When TlAlP2 (R3m) is calculated with PBE+D4, the lowest ω_opt(Γ) (< 0 if imaginary) is 61.24 cm^-1.
We ran SCAN on GePb4C5 (R3m) and found that its calculated electronic band gap is 0.00 eV.